DFT results

compound; symmetry; system; method; remark; result
InAlPSb; R3m, #160; -; PET-OMat-S (machine-learned potential); -; formation energy -0.2 eV per atom
BaInVF6; P3m1, #156; spin spiral with a rotation angle of 120°; DFT-HSE06; -; "largest local spin magnetic moment μ_spin 1.858 Bohr magnetons; total energy difference ΔE relative to the FM-initialised state 0.237 meV per V atom"
Zr3Co4Ge4; Immm, #71; -; DFT-PBEsol; -; mean atomic volume 15 Å^3/atom
NbMo5N3; P3m1, #156; -; DFT-HSE06; -; near-Fermi-level density of states (DOS, window half-width ≈ 0.2 eV) 0.353 states/eV per atom
Hg2Zn5S7; I-4m2; -; DFT-HSE06; -; mean atomic volume 22 Å^3/atom
NbPt5Zn2; I4/mmm, #139; -; DFT-r2SCAN; -; formation energy -0.7 eV per atom
TiAu4; I4/m, #87; -; WC; -; near-Fermi-level density of states (DOS, window half-width ≈ 0.2 eV) 0.704 states/eV per atom
TiSn3Se8; -; 2D sheet, uniaxial ΔL/L0 = +0.75% along the in-plane direction orthogonal to a shortest lattice vector; DFT-HSE06; -; EA 5.7 eV
Li3NbS3Se; R3m; -; DFT-r2SCAN; -; calculated smallest direct gap 3.233 eV
CoNi4Al5; P3m1, #156; -3.6% (0001) biaxial strain; EAM (force field); doubtful: it relaxed to a cell whose proportions differ from the given one's by over 8%; "energy difference ΔE with respect to the unstrained lattice 15.98 meV/atom; average in-plane stress (tensile positive) -5.825 GPa"
Hf6NO; R-3, #148; -; DFT-r2SCAN; -; "near-Fermi-level density of states (DOS, window half-width ≈ 0.2 eV) 0.409 states/eV per atom; G_VRH 89.22 GPa; E_VRH 225.5 GPa; elastic stiffness constant C11 267.9 GPa; elastic stiffness constant C12 108.5 GPa; elastic stiffness constant C13 100.9 GPa"
Ca2BiTaO6; C2/m; -; DFT-PBEsol; without LO-TO splitting; highest phonon wavenumber at q = 0 (without LO–TO splitting) 751 cm^-1
PdNb2S6; C2/m, #12; -1.2% (010) biaxial strain; rVV10; -; mean atomic volume 20 Å^3/atom
PdPtGe; P63mc, #186; +2.4% (0001) biaxial strain; MACE-MPA-0 (machine-learned potential); -; mean atomic volume 16 Å^3/atom
TaP; I41md; -0.8% uniaxial strain along [110]; DFT-HSE06; -; "energy difference ΔE with respect to the unstrained lattice 1.439 meV/atom; uniaxial stress (+ tensile, − compressive) -3.698 GPa"
Pb2AlBiO6; Fm-3m, #225; -; SOGGA; -; softest optical mode frequency at q = 0 (negative if unstable) -159.6 cm^-1